DFT results

crystal, system, theory, remark, result
"SiH₃Cl(ads) → SiH₃(ads) + Cl(ads) on Mo₃Si(110) (Si termination, I precoverage 5.9 nm⁻²)", 1.35 nm² surface supercell, harmonic transition-state theory on rev-vdW-DF2, this method missed its lab check on clean surfaces' barriers; an adsorbed state may be short-lived, "log10(k_rev/s⁻¹) at 300 °C, per site at unit coverages 10.4"
reaction Rh(MeCp)* → Rh* + (MeCp)* on Rh(100), -, harmonic transition-state theory on rev-vdW-DF2, this method missed its lab check on barriers, "log10(k_rev/s⁻¹) at 300 °C, per site at unit coverages 9.4"
reaction Ti(C6H6)2* → Ti(cyclo[CCHCHCHCHCH])(C6H6)* + H* on N/Ti-terminated TiN(100), -, harmonic transition-state theory on RPBE//rev-vdW-DF2, "the barrier may be too low, as DFT didn't follow the whole path", "log10(k_rev/s⁻¹) at 300 °C, per site at unit coverages 9.9; log10 of the reaction probability per incident gas molecule at 300 °C -16.3"
"HCHO* → HCO* + H* step on ruthenium(0001) carrying 3.1 preadsorbed N,N'-dimethylacetamidinate (Me-amd) ligands per nm²", "1.59 nm² cell, Me-amd: N,N'-dimethylacetamidinate", harmonic transition-state theory on RPBE//rev-vdW-DF2, an adsorbed state may be short-lived, "log10(k_rev/s⁻¹) at 300 °C, per site at unit coverages 11.5"
the reaction Si3H8* → SiH3SiH2* + SiH3* on Si-terminated tetragonal WSi2(112) precovered with 4.0 N(CH3)2 per nm², 1.24 nm² cell, harmonic transition-state theory on RPBE//rev-vdW-DF2, -, "log10(k_rev/s⁻¹) at 300 °C, per site at unit coverages -10.3; log10 of the reactive uptake coefficient at 300 °C, excluding site blocking by the layer -36.6"
"Cl transfer to the surface, SiCl₃OC(CH₃)(CHC(CH₃)(O))* → SiCl₂OC(CH₃)(CHC(CH₃)(O))* + Cl*, on Co/Si-terminated CoSi₂(110)", -, harmonic transition-state theory on optB88-vdW//rev-vdW-DF2, the same calculation in rev-vdW-DF2 missed its lab check on barriers; DFT didn't follow the whole path, "log10(k_rev/s⁻¹) at 300 °C, per site at unit coverages 0.8; log10 of the reaction probability per incident gas molecule at 300 °C 0.0"
N(CH₃)₂ loss from adsorbed Al(N(CH₃)₂)(EtCp) to give Al(EtCp)* + N(CH₃)₂* on Al/Ru-terminated RuAl(110), -, harmonic transition-state theory on optB88-vdW//rev-vdW-DF2, the same calculation in rev-vdW-DF2 missed its lab check on barriers, "log10(k_rev/s⁻¹) at 300 °C, per site at unit coverages 7.8"
reaction Ir(Cp)* → Ir(cyclo[CCHCHCHCH])* + H* on Ir(111), -, harmonic transition-state theory on RPBE//rev-vdW-DF2, "an adsorbate's ring lies on the surface, and has nearly left its metal", "log10(k_rev/s⁻¹) at 300 °C, per site at unit coverages 10.4"
reaction Hf(CH3O)(MeCp)2(CH3)* → Hf(CH3O)(MeCp)2* + CH3* on Hf/N-terminated HfN(100), -, harmonic transition-state theory on RPBE//rev-vdW-DF2, DFT didn't follow the whole path, "log10(k_rev/s⁻¹) at 300 °C, per site at unit coverages 0.8; log10 of the reaction probability per incident gas molecule at 300 °C -18.8"
reaction Pt(Cp)* + O* → Pt(cyclo[CCHCHCHCH])* + OH* on Pt(111), -, harmonic transition-state theory on rev-vdW-DF2, "this method missed its lab check on barriers; an adsorbate's ring lies on the surface, and has nearly left its metal", "log10(k_rev/s⁻¹) at 300 °C, per site at unit coverages 5.6"
CO* → C* + O* on Si-terminated NiSi₂(111) with 15.6 Si/nm² preadsorbed, 1.15 nm² surface supercell, harmonic transition-state theory on RPBE//rev-vdW-DF2, "the surface itself rearranges; an adsorbed state may be short-lived; the barrier may be too high, as the path starts above the reactants' lowest state", "log10(k_rev/s⁻¹) at 300 °C, per site at unit coverages 2.4"
SiH₃Cl(ad) → SiH₃(ad) + Cl(ad) on Co/Si-terminated CoSi(100) precovered with CO at 3.4 × 10¹⁴ cm⁻², 1.17 nm² surface supercell, harmonic transition-state theory on rev-vdW-DF2, "this method missed its lab check on clean surfaces' barriers; the barrier may be too high, as the path starts above the reactants' lowest state", "log10(k_rev/s⁻¹) at 300 °C, per site at unit coverages 7.3; log10 of the reactive uptake coefficient at 300 °C, excluding site blocking by the layer 0.0"
decomposition of surface-bound Ir(CH₂CHCH₂) to surface-bound Ir(CH₂CHCH) and H on Si-terminated IrSi(011) (b < a < c) bearing an Si precoverage of 15.3 per nm², 1.57 nm² surface supercell, harmonic transition-state theory on r2SCAN+rVV10//rev-vdW-DF2, the same calculation in rev-vdW-DF2 missed its lab check on clean surfaces' barriers; the surface itself rearranges; the layer is metastable, "log10(k_rev/s⁻¹) at 300 °C, per site at unit coverages -6.4"
Ni(PF₃)* → Ni* + PF₃* step on aluminum-terminated Ni₂Al₃(101̄1), -, harmonic transition-state theory on RPBE//rev-vdW-DF2, "an adsorbate has partly split; the barrier may be too low, as DFT didn't follow the whole path; an earlier saddle may be higher", "log10(k_rev/s⁻¹) at 300 °C, per site at unit coverages 4.2"
the reaction AlH(CH3)2* → AlH(CH3)* + CH3* on Al-terminated γ-TiAl(110) precovered with 4.4 N(CH3)2 per nm², 1.37 nm² cell, harmonic transition-state theory on rev-vdW-DF2, "this method missed its lab check on clean surfaces' barriers; the layer rearranges into a higher form than its reference, and a lower one may exist; only an estimate, as no saddle converged; further bonds break past the saddle", "log10(k_rev/s⁻¹) at 300 °C, per site at unit coverages -0.1; log10 of the reactive uptake coefficient at 300 °C, excluding site blocking by the layer -5.1"
surface reaction SiH₂Cl₂* → SiH₂Cl* + Cl* on the (110) face of CsCl-type RuSi with mixed Ru–Si termination and 3.1 preadsorbed PF₃ per nm², 0.97 nm² surface supercell, harmonic transition-state theory on optB88-vdW//rev-vdW-DF2, "the same calculation in rev-vdW-DF2 missed its lab check on clean surfaces' barriers; the barrier may be too high, as the path starts above the reactants' lowest state", "log10(k_rev/s⁻¹) at 300 °C, per site at unit coverages 6.1; log10 of the reactive uptake coefficient at 300 °C, excluding site blocking by the layer -1.6"
CO dissociation (CO* → C* + O*) on Mo(110) with atomic chlorine preadsorbed at 8.9 nm⁻², 1.12 nm² surface supercell, harmonic transition-state theory on r2SCAN+rVV10//rev-vdW-DF2, "the same calculation in rev-vdW-DF2 missed its lab check on clean surfaces' barriers; the surface itself rearranges; the layer rearranges into a higher form than its reference, and a lower one may exist; the barrier may be too high, as the path starts above the reactants' lowest state", "log10(k_rev/s⁻¹) at 300 °C, per site at unit coverages -13.2"
CH₃C* → CH₂C* + H* on Si/Ti-terminated Ti₅Si₃(0001), -, harmonic transition-state theory on rev-vdW-DF2, "this method missed its lab check on barriers; the program warned about an electronic state; an adsorbed atom has sunk below the surface; the barrier may be too low, as DFT didn't follow the whole path", "log10(k_rev/s⁻¹) at 300 °C, per site at unit coverages -2.2"
reaction Ni(CH2CHCH2)(Cp)* + O* → Ni(CH2CHCH2)* + cyclo[CH(O)CHCHCHCH]* on Ni(111), -, harmonic transition-state theory on rev-vdW-DF2, "this method missed its lab check on barriers; the path may rise further; only an estimate, as no saddle converged", "log10(k_rev/s⁻¹) at 300 °C, per site at unit coverages 6.5"
reaction SiIN(CH₃)₂* → N(CH₃)₂* + SiI* on Si/Ti-terminated C54-TiSi₂(131) (axes a < b < c), -, harmonic transition-state theory on r2SCAN+rVV10//rev-vdW-DF2, "the same calculation in rev-vdW-DF2 missed its lab check on barriers; the barrier may be far too high, as the path may not begin at the reactant's lowest pose", "log10(k_rev/s⁻¹) at 300 °C, per site at unit coverages -2.8"
"surface reaction NiCl₂(ads) → NiCl(ads) + Cl(ads) on NiSi(111) (Ni/Si termination, Ni precoverage 7.8 nm⁻²)", 1.16 nm² surface supercell, harmonic transition-state theory on RPBE//rev-vdW-DF2, "the barrier may be too high, as the path starts above the reactants' lowest state; the saddle has no imaginary mode on a rigid slab", "log10(k_rev/s⁻¹) at 300 °C, per site at unit coverages 7.7; log10 of the reaction probability per incident gas molecule at 300 °C 0.0"
elementary step SiH₃CH₃* → CH₃* + SiH₃* over the Si termination of NbSi₂(101̄2) in the presence of preadsorbed niobium (16.9 atoms/nm²), 1.53 nm² surface supercell, harmonic transition-state theory on RPBE//rev-vdW-DF2, "the surface itself rearranges; the layer rearranges into a lower form than its reference; an adsorbed state may be short-lived; the layer is metastable; only an estimate, as no saddle converged; may be too fast, as any rise to the separated fragments isn't counted", "log10(k_rev/s⁻¹) at 300 °C, per site at unit coverages 5.4"
reaction Al(iPr-amd)Cl2* → Al(iPr-amd)Cl* + Cl* on Al/Cu-terminated θ-CuAl2(101), "iPr-amd: N,N'-diisopropylacetamidinate", harmonic transition-state theory on RPBE//rev-vdW-DF2, -, "log10(k_rev/s⁻¹) at 300 °C, per site at unit coverages 8.0; log10 of the reaction probability per incident gas molecule at 300 °C -14.8"
the reaction TaI2* → TaI* + I* on Al-terminated Al3Ta(110) precovered with 17.2 Al per nm², 1.4 nm² cell, harmonic transition-state theory on optB88-vdW//rev-vdW-DF2, "the same calculation in rev-vdW-DF2 missed its lab check on clean surfaces' barriers; the surface itself rearranges; an adsorbed state may be short-lived; the products may have a lower form, or attract", "log10(k_rev/s⁻¹) at 300 °C, per site at unit coverages 12.7"